Calculations on the recoil ejection of N from the surface of bare β-Si3N4(10-10) (kick along the outward normal to the N atom, which has 3 N-Si bonds to the surface and lies 0.02 Å below the highest atom, 1.32 nm² cell at 0 K) with r²SCAN molecular dynamics (remark: not checked against measurements; from the kinematics of one elastic head-on hit from behind, so not a sputtering threshold) yield a minimum He ion energy to give the threshold recoil of 18.9 eV, a minimum Ne ion energy to give the threshold recoil of 13.5 eV, a minimum Ar ion energy to give the threshold recoil of 17.0 eV, a minimum Kr ion energy to give the threshold recoil of 26.6 eV, a minimum Xe ion energy to give the threshold recoil of 37.4 eV and a minimum electron energy to give the threshold recoil of 77.4 keV.
Calculations on Si substituting for Zr adjacent to C substituting for O (Si_Zr–C_O) in monoclinic zirconia in P2_1/c, #14 (charge +3, spin 1/2, on the O site with 3 Zr at a mean 2.09 Å, about C1 symmetry, nucleus: C with 2 O at 1.33 to 1.37 Å, 1 Si at 1.85 Å and 1 Zr at 2.73 Å, part of the defect and with the most spin) with HSE06 hybrid DFT yield a principal ¹³C hyperfine value (smallest in size) of 55.4 MHz, a principal ¹³C hyperfine value (middle in size) of 56.4 MHz, a principal ¹³C hyperfine value (largest in size) of 215 MHz and a core-polarization part of the isotropic ¹³C hyperfine coupling of -58.6 MHz.
Calculations on Au substituting for In (Au_In) in rhombohedral indium gallium zinc oxide in R3m, #160 (ordered model, neutral, averaged over directions) with PBEsol (partly with r²SCAN force constants) + T-matrix and Boltzmann transport (remark: the same calculation in r2SCAN missed its lab check; the real, disordered material conducts heat much less well) yield a lattice thermal conductivity at 300 K (1e17 defects/cm³) of 22.7 W/(m K), a lattice thermal conductivity at 300 K (1e18 defects/cm³) of 22.7 W/(m K), a lattice thermal conductivity at 300 K (1e19 defects/cm³) of 22.3 W/(m K), a lattice thermal conductivity at 300 K (1e20 defects/cm³) of 19.4 W/(m K) and a lattice thermal conductivity at 300 K (1e21 defects/cm³) of 11.4 W/(m K).
Calculations on an In atom (bonded to 6 O; 3.97 Å from the defect) at interstitial H (charge -1; as H on metal; nearest metals In at 1.8 Å, Zn at 2.0 Å, Ga at 2.7 Å, In at 2.8 Å and Zn at 2.9 Å) in amorphous mixed oxide of indium, gallium and zinc in the atomic proportions 3:1:2 with r2SCAN meta-GGA (remark: such values missed their lab check, which had only other elements; a learned potential made the glass; usually not the lowest form at this charge; includes a lasting rearrangement of the glass) yield a quadrupole coupling C_Q of ¹¹⁵In of 177 MHz and a field-gradient asymmetry η of 0.86.
With ωB97X-D3(BJ), we obtain for the post-reaction adduct of the vapor-phase protonolysis Sc(N(CH3)2)3 + HBr → Sc(N(CH3)2)2Br + HN(CH3)2 (singlet) an entropy at 298 K and 1 bar relative to the separated reactants of -138.1 J/(mol K) and a total Hirshfeld charge on the first reactant's atoms of 0.18 e.
Calculations on Cr substituting for Al (Cr_Al) in cubic GaAl3P4 in P-43m, #215 (an ordered alloy) with HSE06 hybrid DFT (remark: this method missed its lab check on levels) yield an emission width at 300 K (hole capture at charge -1) of 0.27 eV.
With PBE0-D3(BJ)//ωB97X-D3(BJ), we obtain for the gas-phase dissociative electron attachment e⁻ + ZrH(iPr)3 → ZrH(iPr)2 + iPr⁻ (remark: not checked against measurements) a thermochemical threshold energy at 0 K of 3.06 eV.
Calculations on interstitial O near the interface of HfO2 on GaN(0001) (0.3 Å into the GaN from interface 1, the Ga face, (0001), of GaN against HfO2, bonded to 1 Ga + 1 N at charge 0, bonded to 1 Ga + 2 Hf at charge -2) with r2SCAN meta-GGA (remark: one site in one model; the defect moves or rebonds away from this site; its depth differs with its charge; the same calculation in HSE06 missed its lab check) yield a transition level above valence band of GaN (0/-2) of 0.54 eV.
Calculations on CH3CH(CH2)CH3 elimination from surface-bound Al(CH3CH(CH2)CH3)3I, giving adsorbed Al(CH3CH(CH2)CH3)2I and adsorbed CH3CH(CH2)CH3, on Al-terminated D023 ZrAl3(110) with r²SCAN+rVV10//rev-vdW-DF2 (remark: this method puts whole depositions too far uphill; an adsorbate has partly split) yield a reaction energy (each species adsorbed separately) of -0.43 eV.
Calculations on an O atom (bonded to 2 Ga and 1 Zn at 1.82 to 2.03 Å) in amorphous gallium zinc oxide with an atomic Ga:Zn ratio of 1:1 (defect-free, quenched sample 7) with r2SCAN meta-GGA (remark: such values missed their lab check; a learned potential made the glass) yield a quadrupole coupling C_Q of ¹⁷O of 5.77 MHz and a field-gradient asymmetry η of 0.41.
Calculations on the gas-phase oxidative addition Rh(EtCp) + PH3 → RhH(EtCp)(PH2) with ωB97X-D3(BJ) yield a Hirshfeld charge on the Rh in the product of 0.21 e.
With binary-encounter-Bethe (BEB) theory on G0W0 levels//ωB97X-D3(BJ), we obtain for gaseous CHFCl2 (name: dichlorofluoromethane) (remark: not checked against measurements) a total electron-impact ionization cross section at 12 eV of 0.00360 Å², a total electron-impact ionization cross section at 15 eV of 0.885 Å², a total electron-impact ionization cross section at 20 eV of 2.85 Å², a total electron-impact ionization cross section at 30 eV of 5.94 Å², a total electron-impact ionization cross section at 50 eV of 8.77 Å² and a total electron-impact ionization cross section at 70 eV of 9.51 Å².
Calculations on Si/Ti-terminated Ti5Si3(0001) with one Ti atom 3.8 Å below the surface replaced by Mo with r²SCAN+rVV10 on rescaled rev-vdW-DF2 geometries (remark: the same calculation in rev-vdW-DF2 missed its lab check on pure metals; the slab may have a lower magnetic state) yield a substitution energy (Mo taken from solid Mo, Ti returned to solid Ti) of 0.23 eV.
With RPBE, we obtain for a Si dangling bond (backed by two Si and one Ge, a centre of the Pb family) near the interface of SiO2/Si0.5Ge0.5(001) strained to Si (0.9 Å into the Si0.5Ge0.5 from interface 1, total charge 0, reaction: Si• + HF → Si-F + H) (remark: one path at one site in one model; the released atom ends up bonded, not free; an end point may not be fully relaxed; the path dips below its end; not checked against measurements) a reaction energy (final less initial state) of -0.02 eV.
Calculations on the recoil ejection of Mg from the surface of initially bare MgO(100), with O replaced by 2 Cl at 0.7 per nm² (kick along the outward normal to the Mg atom, which has 4 Mg-O and 1 Mg-Cl bonds to the surface and lies 2.45 Å below the highest atom, 1.41 nm² cell at 0 K) with r2SCAN meta-GGA (remark: not checked against measurements) yield a frozen-atom removal energy (to take neutral Mg far away with every atom frozen) of 10.42 eV.
With r²SCAN ΔSCF on r²SCAN+rVV10 geometries, we obtain for a C atom (in C3H9Si; bonded to 3 H and Si; one of 2 alike) of reacted SiMe3Cl (split into C3H9Si (on Cu and O) and Cl (on Cu)) on pristine Cu2O (111) facet (coverage 0.81 per nm²) (remark: its lab check passed, but had no case like this; another termination may be more stable; the surface is metastable, as it has a lower form; includes a rearrangement of the slab; other products may be lower) a core-level C 1s binding energy (from the vacuum level of the adsorbate-free surface, calibrated to one measured line) of 289.17 eV.
With HSE06 on r²SCAN geometries, we obtain for an O atom (bonded to 1 In and 3 Zn; 2.40 Å from the defect) at an O vacancy (charge 0; the missing O was bonded to 2 In and 2 Zn; nearest metals Zn at 1.5 Å, Zn at 1.6 Å, In at 2.3 Å, In at 2.6 Å and Zn at 2.9 Å) in amorphous In-Zn oxide (In:Zn = 1:2) (remark: such values missed their lab check; a learned potential made the glass) a quadrupole coupling C_Q of ¹⁷O of 1.84 MHz.
With HSE06 ΔSCF on r²SCAN+rVV10 geometries, we obtain for a Ta atom (bonded to 5 I, and to O of the surface) of intact adsorbed TaI5 on α-cristobalite SiO2(101) surface with 4.9 single silanol groups per nm² (coverage 0.61 per nm²) (remark: not checked against measurements; less sure for a transition metal in a compound) a core-level Ta 4f7/2 binding-energy shift (relative to Ta bonded to 5 I in gaseous TaI5) of -0.21 eV.
With r2SCAN meta-GGA, we obtain for Si substituting for Y adjacent to N substituting for O (Si_Y–N_O) in cubic yttrium oxide (charge +1, C1 symmetry, local vibrational mode: the 2nd highest of 5) a share of the mode's kinetic energy (on an O 1.69 Å from the defect's Si, the highest in share of 3 such) of 0.41, a share of the mode's kinetic energy (on the defect's Si) of 0.33, a share of the mode's kinetic energy (on an O 1.69 Å from the defect's Si, the 2nd highest in share of 3 such) of 0.14, a share of the mode's kinetic energy (on an O 1.69 Å from the defect's Si, the 3rd highest in share of 3 such) of 0.05 and an angle of the motion from a ⟨110⟩ direction (for the defect's Si) of 16 degrees.
Calculations on a Zn atom (neighbours O at 1.90, 1.96, 1.98 and 1.98 Å; nearest metal In at 3.06 Å; 2.43 Å from the defect) at interstitial H (charge +1; as a hydroxyl; nearest metals Zn at 2.4 Å, Zn at 2.4 Å, In at 2.6 Å, Ga at 2.7 Å and In at 2.9 Å) in amorphous In-Ga-Zn oxide (In:Ga:Zn = 5:1:6) with r2SCAN meta-GGA (remark: such values missed their lab check; a learned potential made the glass) yield a quadrupole coupling C_Q of ⁶⁷Zn of 10.3 MHz and a field-gradient asymmetry η of 0.46.
Calculations on Ge substituting for Al adjacent to Be substituting for Al (Ge_Al–Be_Al) in 2H-aluminum nitride (charge -1, spin 1/2, about Cs symmetry, nucleus: Al with 4 N at 1.89 to 1.90 Å, 5.19 Å from the atom with the most spin, mean of 2 alike) with HSE06 hybrid DFT (remark: this charge is never the stable one; rough, as it's sensitive to the k-mesh; the isotropic part lacks core polarization) yield an isotropic ²⁷Al hyperfine coupling a of 20.2 MHz and an axial ²⁷Al hyperfine coupling b (A∥ = a + 2b) of 0.50 MHz.
Calculations on an O vacancy with added N near the interface of amorphous SiO2 on amorphous InGaZnO4 (model 2) (2.3 Å into the amorphous InGaZnO4 from interface 1) with HISS (remark: one site in one model; a metastable level in HSE06; the glass itself may hold the carrier; the defect moves or rebonds away from this site; a nearby site is lower; a lower state of another sort isn't counted; includes a wider rearrangement of the stack; an unsure charge correction; the same calculation in HSE06 missed its lab check) yield a transition level above valence band of amorphous InGaZnO4 (+5/+4) of 2.90 eV.
Calculations on the gas-phase reaction Ta(CH3O)2F3 + CH3OH → Ta(CH3O)3F2 + HF with ωB97X-D3(BJ) yield a reaction entropy at 298 K and 1 bar of -20.9 J/(mol K) and a zero-point contribution to the reaction enthalpy of -5.9 kJ/mol.
With collision-limit rate theory on ωB97M-V//ωB97X-D3(BJ), we obtain for gas-phase ligand exchange between TiH3Cl and AlH3 to form TiH4 and AlH2Cl (remark: not checked against measurements; no saddle was found, and the real rate may be far lower; the pair may be trapped as a complex) a log10 of an upper bound on the rate constant in cm³ molecule⁻¹ s⁻¹ (100 °C, high-pressure limit) of -16.0, a log10 of an upper bound on the rate constant in cm³ molecule⁻¹ s⁻¹ (200 °C, high-pressure limit) of -14.5, a log10 of an upper bound on the rate constant in cm³ molecule⁻¹ s⁻¹ (300 °C, high-pressure limit) of -13.6 and a log10 of an upper bound on the rate constant in cm³ molecule⁻¹ s⁻¹ (400 °C, high-pressure limit) of -12.9.